DFT results

When Sc₃Pt₂ (P3̄m1, No. 164) is calculated with HSE06, the density of states N(E) averaged over approximately EF ± 0.2 eV is 0.423 states/eV per atom. When Nb4InC2P (P-6m2) is calculated with SevenNet-0 (machine-learned potential), the C44 is 50.76 GPa, the Poisson's ratio (Hill) is 0.363, the polycrystalline P-wave velocity is 5.686 km/s, the speed of sound (shear waves, polycrystal) is 2.639 km/s and the Debye characteristic temperature from elastic data is 359.0 K. When the (110) surface of HfIrSn (F-43m) (6.7 Å film) is calculated with r2SCAN, the surface formation energy is 1.74 J m⁻². When Sr₂AgSn₅ (I4mm, No. 107) is calculated with r2SCAN, the density of states N(E) averaged over approximately EF ± 0.4 eV is 0.383 states/eV per atom.